Simulation summary

Cl diffusion along the Σ19 (331)[1-10] symmetric tilt grain boundary in fcc Cu / RPBE (remark: the same calculation in r2SCAN missed its lab check) / energy of the segregated solute minus that at its most stable site in bulk Cu: -0.87 eV